DFT results

formula	space group	functional	remark	enthalpy of formation [eV per atom]
InSnBr3	C2/m	DFT-LDA	doubtful: it includes the strain energy of another functional's geometry	-0.89
In5Al3N8	Cm	HSE	-	-0.44
LaAuO2	R-3m	MACE-MPA-0 (machine-learned potential)	-	-2.35
AgCuCdSiS4	I-4	MACE-MPA-0 (machine-learned potential)	-	-0.48